According to DFT (PBEsol), indium-site aluminum (site 1 of 2) in a sheet of In2Te3 (1/14 substitution) (remark: doubtful: the result may have an error that comes from the set-up or the analysis) has a substitution energy of 0.22 eV.